Simulation summary

Rh5Ta3 in Cmmm, #65 by BEEF-vdW -> Θ_D (elastic) 334.4 K
MgCu2Ga2S5 in Cm by PET-OMat-S (machine-learned potential) -> Θ_D (elastic) 342.6 K
ScLiFr2Br2Cl4 in I4/mmm, #139 by DFT-PBEsol -> Θ_D (elastic) 166.9 K
ordered PdAl0.5Ga0.5 in P4/mmm, #123 by DFT-HSE06 -> Θ_D (elastic) 311.8 K
WMoSi2 in P4mm by DFT-PBEsol -> Θ_D (elastic) 552.4 K
In3BSbAs3 in Amm2, #38 by DFT-PBEsol -> Θ_D (elastic) 259.8 K
sodium bismuth tetrafluoride in I41/amd, #141 by DFT-PBEsol -> Θ_D (elastic) 282.2 K
CuRhZrMg in F-43m, #216 by DFT-PBEsol -> Θ_D (elastic) 320.5 K
ordered In0.25Ga0.5Al0.25Sb in Amm2, #38 by DFT-PBEsol -> Θ_D (elastic) 239.0 K
IrNbGe in P-6m2, #187 by DFT-HSE06 -> Θ_D (elastic) 389.5 K
MgCaTe2 in R-3m, #166 by DFT (LDA) -> Θ_D (elastic) 271.3 K
LiAlTe2O8 in C2/m by DFT-PBEsol -> Θ_D (elastic) 361.1 K
Li4WTa5 in Cmmm, #65 by MACE-MPA-0 (machine-learned potential) (remark: doubtful: it relaxed to a cell whose proportions differ from the given one's by over 8%) -> Θ_D (elastic) 169.9 K
La4GePTe2 in P2/m, #10 by DFT-HSE06 -> Θ_D (elastic) 259.4 K
CdCs2H4 in I4/mmm, #139 by WC -> Θ_D (elastic) 196.6 K
Zr3B4 in Immm, #71 by DFT-PBEsol -> Θ_D (elastic) 750.1 K
ordered AlAs0.8Sb0.2 in Imm2, #44 by PET-OMAD-S (machine-learned potential) -> Θ_D (elastic) 343.2 K
AlSc2Y3N6 in C2/m, #12 by DFT-PBEsol -> Θ_D (elastic) 695.8 K
NbW2VC4 in Cmmm, #65 by DFT-PBEsol -> Θ_D (elastic) 657.0 K
Pd3Mo in I4/mmm, #139 by DFT-PBEsol -> Θ_D (elastic) 406.5 K
magnesium orthogermanate in Imma, #74 by rigid-ion Morse (force field) -> Θ_D (elastic) 624.7 K
CsMg4P2As in P4/mmm by DFT-PBEsol -> Θ_D (elastic) 284.1 K
Sc2InYN4 in Cmmm by DFT-PBEsol -> Θ_D (elastic) 642.7 K
Na2BaSrP2 in P-4m2 by DFT-PBEsol -> Θ_D (elastic) 235.8 K